[r²SCAN] V_As–2F complex near the Al2O3/As-terminated GaAs(001) interface, 0.7 Å below the upper Al2O3/As-terminated GaAs(001) interface (interface 1), in the GaAs (remark: one site in one model; shallow levels aren't counted; includes a wider rearrangement of the stack; the defect moves or rebonds away from this site): preferred charge state in the p-type limit (Fermi level at the GaAs VBM) = 1 e, charge state with the lowest formation energy for EF at the CBM of GaAs = -1 e